Calculated properties

1. gas-phase reaction TaEtCl4 → TaEtCl3 + Cl: PBE0-D3(BJ) reaction enthalpy for bond cleavage at 298 K 374.6 kJ mol⁻¹, ΔS(298 K, 1 bar) for the reaction 148 J/(mol K)
2. dissociation of adsorbed CH$_{3}$N(CH$_{3}$)CH$_{2}$CHN(CH$_{2}$)CH$_{3}$ into CH$_{3}$N(CH$_{3}$)CH$_{2}$CHN(CH$_{2}$)CH$_{2}$* and H* on Si-terminated NiSi$_{2}$(111): harmonic transition-state theory on r2SCAN+rVV10//rev-vdW-DF2 (remark: the same calculation in rev-vdW-DF2 missed its lab check on barriers; the barrier may be too low, as DFT didn't follow the whole path) log10 of the forward rate coefficient in s⁻¹ at 200 °C 5.6, log10 of the forward rate coefficient in s⁻¹ at 300 °C 6.9, log10 of the forward rate coefficient in s⁻¹ at 400 °C 7.8, log10(k$_{rev}$/s⁻¹) at 300 °C, per site at unit coverages 2.7
3. NH$_{2}$/NH-terminated β-Si$_{3}$N$_{4}$(0001) (6.0 NH$_{2}$ nm⁻², 6.0 NH nm⁻²), band of the scissor of NH2 bonded to Mo (one mode per cell) at the reacting site after the step N-MoF5* + NH3 → N-MoF4(NH2)* + HF (earlier: MoF6 binds at N-H and loses F as HF; one surface proton had also moved), computational cell 1.5 nm² in area: PBEsol (remark: such values missed their lab check in r2SCAN+rVV10; the product may have lower forms) wave number (harmonic) 1453 1/cm
4. free pair of neutral carbon and xenon atoms, lowest-energy electronic solution found, interaction potential in units of the bare nucleus–nucleus Coulomb energy: scalar-relativistic r2SCAN (remark: not checked against measurements) screening function at r = 0.15 Å 0.340, screening function at r = 0.2 Å 0.263, screening function at r = 0.25 Å 0.204, screening function at r = 0.3 Å 0.161, screening function at r = 0.35 Å 0.131, screening function at r = 0.4 Å 0.109
5. gaseous toluene, C atom (bonded to 3 C), isolated-molecule calculation: HSE06 ΔSCF on r2SCAN+rVV10 geometries C 1s XPS binding energy on the vacuum scale with single-line experimental calibration 290.42 eV, C 1s binding energy shift relative to C bonded to 4 H in gas-phase CH$_{4}$ -0.42 eV
6. GaAs (gallium arsenide), Be$_\text{Ga}$ defect, charge state -1: PBEsol interatomic separation r(Be-As) for the 4 As atoms closest to Be 2.28 Å, force constant k of the Be–As stretch (4 nearest As atoms) 4.0 eV/Å²
7. the Σ79 (10 7 3)[-111] symmetric tilt grain boundary in bcc Mo: r²SCAN shortest Mo–Mo interatomic distance 2.42 Å
8. the gas-phase ion-pair formation e⁻ + C2F5Br → C2F5⁺ + Br⁻ + e⁻, parent molecule: bromopentafluoroethane: CCSD(T)//ωB97X-D3(BJ) (remark: not checked against measurements) thermodynamic energy threshold E$_{thr}$ at 0 K 8.91 eV
9. reaction MoCl$_{5}$* + SiI$_{3}$* → MoCl$_{4}$* + SiClI$_{3}$* on the Si-terminated tetragonal MoSi$_{2}$(112) surface: RPBE//rev-vdW-DF2 (remark: this method puts whole depositions too far uphill; an adsorbate has partly split) reaction energy with each species adsorbed separately -0.13 eV
10. acac adsorbed on Si-terminated MnP-type RhSi(011) (axes b < a < c), acac: acetylacetonate: rev-vdW-DF2 (remark: this method missed its lab check) formation energy E$_{f}$ with respect to gaseous CH$_{4}$, H$_{2}$O and H$_{2}$ 3.65 eV
11. loss of the acetylacetonate ligand from Al(CH$_{3}$CH(CH$_{2}$)CH$_{3}$)(acac)* to give Al(CH$_{3}$CH(CH$_{2}$)CH$_{3}$)* and acac* on Al/Ni-terminated NiAl(110), acac: acetylacetonate: rev-vdW-DF2 (remark: this method puts whole depositions too far uphill) reaction energy with each species adsorbed separately 0.93 eV
12. amorphous Si2N2O with 1.7 NH2, 3.4 OH and 3.4 NH per nm², band of the symmetric N-H stretch of NH2 bonded to Si (2 modes per cell), 1.2 nm² cell: rev-vdW-DF2 (remark: such values missed their lab check in r2SCAN+rVV10; one small patch, and a learned potential made the glass) intensity-weighted harmonic frequency ΣI_iω_i/ΣI_i 3406 1/cm
13. amorphous phase of In-Ga-Zn-O with 2:1:3 cation stoichiometry, O atom (of a hydroxyl; neighbours Zn at 1.98 Å (which has 4 O), In at 2.17 Å (4 O), In at 2.21 Å (6 O); H at 1.012 Å; 1.01 Å from the defect) at interstitial H (charge -1; as a hydroxyl; nearest metals Zn at 2.4 Å, Ga at 2.5 Å, In at 2.7 Å, In at 2.7 Å and In at 2.7 Å): r²SCAN (remark: not checked against measurements; a learned potential made the glass; metals trap two of the electrons, and in HSE06 such forms are almost never as stable as charge +1; includes a lasting rearrangement of the glass; without the cell's charged background, about 0.2 eV higher per unit of positive charge; with the core hole its sign may differ) initial-state O 1s core-level shift (CLS) from the mean O binding energy in the defect-free film 0.29 eV, defect-induced initial-state shift in the O 1s binding energy of the same atom 0.87 eV
14. InSb (indium antimonide), As$_\text{Sb}$ defect, chemical potentials referenced to the elemental phases: r2SCAN+rVV10 with HSE06 band edges (remark: an unsure finite-size correction; not checked against measurements) formation energy for E$_{F}$ in the middle of the band gap -0.18 eV, defect charge state q (E$_{F}$ at midgap) 0.00 e
15. amorphous ZrO$_{2}$/amorphous SiO$_{2}$ heterostructure, Zr atom (bonded to 5 O at 1.98 to 2.16 Å; 0.9 Å into the amorphous ZrO2 from the interface) in a stack: HSE06 (remark: one small model of the interface) Zr IAO charge (ground state) 1.66 e
16. reaction CH3NH2* → CH3* + NH2* on Si/Ti-terminated C54-TiSi2(131) (axes a < b < c): RPBE//rev-vdW-DF2 (remark: not checked against measurements) reaction energy with each species adsorbed separately -0.17 eV
17. initially bare (110)-oriented rutile TiO$_{2}$ after a surface uptake of 1.7 × 10¹⁴ HBr/cm², periodic surface cell, 1.15 nm² in area: rev-vdW-DF2//r2SCAN+rVV10 (remark: sensitive to the slab's thickness) vacuum potential energy step change from the unmodified surface, relative to the deep-slab potential 0.22 eV
18. NH/Ru(10$\bar{1}$5), slab area 1.35 × 10⁻¹⁴ cm² per cell: RPBE//rev-vdW-DF2 (remark: at best metastable in rev-vdW-DF2) adlayer formation energy per adsorbate at 15.5/nm², with gaseous NH$_{3}$ and H$_{2}$ as reference states 0.75 eV
19. pristine RuAl(110), C atom (bonded to 3 H and C) of intact adsorbed BuSH, θ = 1.00 nm⁻²: r2SCAN ΔSCF on r2SCAN+rVV10 geometries (remark: not checked against measurements; at best metastable, as a reacted form is lower) core-level C 1s binding-energy shift (relative to C bonded to 3 H and C in gaseous BuSH, after adding the adsorbate-free surface's work function) -1.35 eV, initial-state part of the C 1s shift (relative to C bonded to 3 H and C in gaseous BuSH, after adding the adsorbate-free surface's work function) 1.14 eV, final-state (screening) part of the C 1s shift (relative to C bonded to 3 H and C in gaseous BuSH, after adding the adsorbate-free surface's work function) -2.49 eV
20. amorphous Ga-Zn-O with Ga:Zn = 2:1, Ga atom (neighbours O at 1.87, 1.87 and 1.87 Å; nearest metal Ga at 2.75 Å; 4.92 Å from the defect) with the most spin in its sphere at an O vacancy (charge +1; the missing O was bonded to 3 Ga; nearest metals Ga at 1.5 Å, Ga at 2.2 Å, Ga at 2.6 Å, Zn at 3.3 Å and Ga at 3.3 Å): r²SCAN (remark: not checked against measurements; a learned potential made the glass; this method's Ga and In couplings were 30 to 70% too small in two measured radicals; the isotropic part lacks core polarization; this form is never the stable one in HSE06) isotropic hyperfine coupling a$_{iso}$ of gallium-69 1545 MHz, gallium-69 principal hyperfine value of least magnitude 1482 MHz, ⁶⁹Ga HFC tensor principal value of intermediate magnitude 1483 MHz, gallium-69 principal hyperfine parameter A of largest magnitude 1670 MHz
21. clean silver (111) surface, ordered monolayer of the thiol C6H6S (R-SH → RS* + ½ H2, R = phenyl), grafting density 3.97 molecules/nm², 2 per simulation cell: rev-vdW-DF2 (remark: this kind of calculation missed its lab check; without the metal adatoms that real thiolates bind; such tilts were far too large) mean polar angle of the tail axes w.r.t. the surface normal 43.5 deg
22. amorphous phase of In-Ga-Zn-O with 1:3:6 cation stoichiometry, Zn atom (bonded to 4 O; 3.63 Å from the defect) at interstitial H (charge -1; as H on metal; nearest metals Ga at 1.6 Å, In at 2.4 Å, Zn at 2.9 Å, Ga at 2.9 Å and Ga at 3.0 Å): LAK on r2SCAN geometries (remark: such values missed their lab check; a learned potential made the glass; usually not the lowest form at this charge) ⁶⁷Zn NMR quadrupolar coupling parameter C_Q -17.5 MHz
23. W substituting for Si at the coincidence interface of tetragonal WSi2(110) with Si-terminated 3C-SiC(111), one antisite atom per 0.71 nm², matched at 4:9 surface cells, rotated by 0.2°, SiC strained by -1.7% and -2.5%: RPBE (remark: not checked against measurements; an idealized interface, with no sites tried inside the SiC) min E$_{seg}$ vs. substitutional solute in bulk WSi$_{2}$ (E$_{seg}$ < 0: segregation favored) -3.09 eV
24. substitutional nitrogen impurity (N_O) in an amorphous oxide of In and Zn in the atomic ratio 1:1, O site, original bond lengths 1.93 Å (Zn) and 2.11, 2.13, 2.62 Å (In): HISS (remark: a learned potential made the glass; not checked against measurements, and a related check on crystals missed; a single hole may be bound too weakly; one site in one model) E$_{CBM}$ - E(0/+) 1.29 eV, E$_{CBM}$ - E(-/0) 0.88 eV, E(0/+) - E$_{VBM}$ 1.47 eV, E(-/0) - E$_{VBM}$ 1.87 eV
25. amorphous InGaZnO$_{4}$ generated with a cooling rate of 3 K/ps, Ga atom (bonded to 4 O; 3.16 Å from the defect) at interstitial H (charge -1; as H on metal; nearest metals Zn at 1.6 Å, Zn at 1.9 Å, In at 2.5 Å, Zn at 2.7 Å and In at 2.8 Å): r²SCAN (remark: not checked against measurements; a learned potential made the glass; usually not the lowest form at this charge; includes a lasting rearrangement of the glass; without the cell's charged background, about 0.2 eV higher per unit of positive charge; with the core hole its sign may differ) initial-state Ga 1s core-level shift (CLS) from the mean Ga binding energy in the defect-free film -0.06 eV, defect-induced initial-state shift in the Ga 1s binding energy of the same atom -0.01 eV
26. ZnO(10$\bar{1}$0)-supported Cu_4 (clean surface, wurtzite phase), lowest-lying isomer found, unreacted with the support: HSE06+D3(BJ)//r2SCAN+rVV10 (remark: the same calculation in r2SCAN+rVV10 missed its lab check; the flat form isn't level) binding energy per atom relative to isolated adatoms (positive = bound) 0.78 eV, E$_{b}$ = (E$_{slab}$ + n E$_{atom}$ − E$_{cluster}$/slab)/n 2.45 eV, dissociation energy into adsorbed 2-atom and 2-atom clusters 0.80 eV
27. decomposition of surface-bound CH$_{3}$OH to surface-bound CH$_{3}$O and H on Rh(111) with 3.0 coadsorbed CH$_{2}$CHCH$_{2}$ per nm², slab area 1.01 × 10⁻¹⁴ cm² per cell: RPBE//rev-vdW-DF2 (remark: not checked against measurements) reaction energy with each species adsorbed separately 0.28 eV
28. wurtzite Al0.75Sc0.25N with compensating vacancies on 2.08% of the cation sites and compensating vacancies on 2.08% of the N sites, stress-free, one quasi-random Al35Sc12N47 cell: HSE06 (remark: this method missed its lab check) calculated E$_{gap}$ (counting any defect levels) 2.40 eV
29. hexagonal La2O3 (P-3m1), interstitial H next to interstitial O, charge -1, on the O site with 6 La at 2.73 Å: r²SCAN O Bader charge averaged over 2 atoms located 1.2 Å from the center of the defect -1.38 e, La Bader charge averaged over 4 atoms located 2.8 Å from the center of the defect 2.09 e, La Bader charge averaged over 2 atoms located 2.9 Å from the center of the defect 2.08 e, O Bader charge averaged over 4 atoms located 3.1 Å from the center of the defect -1.37 e, O Bader charge averaged over 2 atoms located 3.5 Å from the center of the defect -1.34 e, O Bader charge (one atom, 4.1 Å from the defect center) -1.44 e
30. 4H-silicon carbide (P6$_{3}$mc), Fe$_\text{Si}$ defect, 4H polytype, charge -1, spin 5/2, on the hexagonal site of Si, about C3v symmetry, nucleus: C with 3 Si at 1.84 to 1.85 Å and 1 Fe at 2.01 Å, 2.01 Å from the atom with the most spin: HSE06 ¹³C hyperfine tensor eigenvalue with the smallest absolute value 1.79 MHz, A(¹³C) principal value (second largest in magnitude) 1.79 MHz, A(¹³C) principal value (largest in magnitude) 9.20 MHz, core-polarization contribution to the ¹³C isotropic hyperfine coupling constant -2.24 MHz
31. wurtzite AlN (P63mc), Zr on Al's site next to a vacancy of N, in its lowest form at each charge: HSE06 (remark: not checked against measurements) change in defect formation energy at -1.5% volumetric strain under hydrostatic deformation, charge state -1, Fermi level at the VBM 143 meV, change in defect formation energy at +1.5% volumetric strain under hydrostatic deformation, charge state -1, Fermi level at the VBM -148 meV, ΔE$_{form}$ (-2% biaxial strain, (001) plane, q = -1, E$_{F}$ at VBM) 450 meV, ΔE$_{form}$ (+2% biaxial strain, (001) plane, q = -1, E$_{F}$ at VBM) -523 meV, formation energy at -1% strain under [100] uniaxial stress relative to the unstrained crystal, charge state -1, energetically most favourable orientation, Fermi level at the valence band maximum 71 meV, formation energy at +1% strain under [100] uniaxial stress relative to the unstrained crystal, charge state -1, energetically most favourable orientation, Fermi level at the valence band maximum -128 meV
32. amorphous Ga-Zn-O with Ga:Zn = 1:1, O atom (bonded to 2 Ga and 1 Zn; 2.79 Å from the defect) at an O vacancy holding one H (charge -1; as H on metal; the missing O was bonded to 2 Ga and 2 Zn; nearest metals Ga at 1.3 Å, Zn at 1.8 Å, Zn at 2.1 Å, Zn at 3.2 Å and Zn at 3.4 Å): HSE06 on r2SCAN geometries (remark: such values missed their lab check; a learned potential made the glass; metals trap two of the electrons, and in HSE06 such forms are almost never as stable as charge +1; the sign means little, as η is near 1) C_Q(¹⁷O) 4.87 MHz